Calculated properties

crystal  space group  system  method  remark  ¹⁴N Fermi contact hyperfine constant [MHz]  nitrogen-14 anisotropic hyperfine parameter (A∥ − a)/2 [MHz]
wurtzite aluminum nitride  #186  Ga(Al)-N(i) associate, charge +1, spin 1, about Cs symmetry, nucleus: N with 1 N at 1.27 Å, 1 Al at 1.90 Å and 1 Ga at 1.96 Å, part of the defect and with the most spin  r²SCAN on HSE06 geometries  in a test radical the isotropic part was over 25% off the all-electron value  22.6  13.2